Calculated properties

Al2Ga2As3Sb (Amm2) was studied in OFR2, where its formation energy equals -0.4 eV per atom.
Within r2SCAN, CaZrN2 (P4/nmm) is found to have a formation energy of -1.6 eV per atom.
Within BEEF-vdW, MgTl2Te4 (R-3m) is found to have a formation energy of -0.3 eV per atom.
CsHSe (P2_1/m) was studied in SG4, where its formation energy equals -0.7 eV per atom. Measurements on CsHSe (Pm-3m) find a formation enthalpy of -36.7 kcal/mol (298 K).
ScPdCdZn (F-43m) was studied in mBEEF, where its formation energy equals -0.5 eV per atom.
Within PET-OMAD-S (machine-learned potential), Cu2AlBSe4 (I-4) is found to have a formation energy of -0.4 eV per atom.
K2AuH (R-3m) was studied in PET-MAD-S 1.6 (machine-learned potential), where its formation energy equals -0.2 eV per atom.
Mn2FeZn (P4/mmm) was studied in PBEsol, where its formation energy equals 0.1 eV per atom.
Within PET-MAD-S 1.6 (machine-learned potential), Cs2AsCl5 (I4mm) is found to have a formation energy of -1.6 eV per atom.
SrCaO2 (P4/mmm) (1 + 1 superlattice) was studied in PBEsol+D3(BJ) (remark: doubtful: it includes the strain energy of another functional's geometry), where its formation energy equals -3.0 eV per atom.
La2RuPd (P4/mmm) was studied in mBEEF, where its formation energy equals -0.5 eV per atom.
Within r2SCAN, IrNiCu (P3m1) is found to have a formation energy of 0.1 eV per atom.
Within SCAN, GaAl3P2Sb2 (P-4m2) (remark: doubtful: it includes the strain energy of another functional's geometry) is found to have a formation energy of -0.4 eV per atom.
Cs3InCl6 (R-3) was studied in r2SCAN, where its formation energy equals -2.0 eV per atom.
Zn3In2Te2 (R-3m) was studied in AM05 (remark: doubtful: it includes the strain energy of another functional's geometry), where its formation energy equals 0.1 eV per atom.
NaSc2NbO6 (R3) was studied in MACE-MPA-0 (machine-learned potential), where its formation energy equals -3.1 eV per atom.
Within r2SCAN+D3(BJ), Sr2GaSn (Amm2) (remark: doubtful: it includes the strain energy of another functional's geometry) is found to have a formation energy of -0.7 eV per atom.
Sr2AuAs (R3m) was studied in LDA, where its formation energy equals -0.8 eV per atom.
Within PBEsol, InScO3 (R3c) is found to have a formation energy of -2.6 eV per atom.
TaW4 (I4/mmm) was studied in PBEsol, where its formation energy equals -0.1 eV per atom.
Within HSE06, AgPd2Sn (P4mm) is found to have a formation energy of -0.3 eV per atom.
Within LDA, PtPdAg4 (Pmmm) is found to have a formation energy of 0.0 eV per atom.
CuAl2Se3Cl (Cm) was studied in PBEsol, where its formation energy equals -0.8 eV per atom.
Within r2SCAN+D3(BJ)-ATM, Ru3WO8 (Immm) is found to have a formation energy of -1.5 eV per atom.
Within r2SCAN, LiAl2BiO6 (R3) is found to have a formation energy of -2.2 eV per atom.
Within LAK, HfTiN2O (I4mm) (remark: doubtful: it includes the strain energy of another functional's geometry) is found to have a formation energy of -2.4 eV per atom.
Within mBEEF, Pb2ScNbO6 (PSN) (P4/mmm) is found to have a formation energy of -2.4 eV per atom.
CaMg2AsBi (P3m1) was studied in PBEsol, where its formation energy equals -0.7 eV per atom.
Within OFR2, TaNbCo4Al6 (I4/mmm) is found to have a formation energy of -0.5 eV per atom.
Within MACE-MPA-0 (machine-learned potential), Co5AlIn2 (I4/mmm) is found to have a formation energy of 0.1 eV per atom.
V5S4 (I4/m) was studied in PET-OMat-S (machine-learned potential), where its formation energy equals -0.9 eV per atom.
Sc2SnS4 (C2/m) was studied in SOGGA, where its formation energy equals -1.5 eV per atom.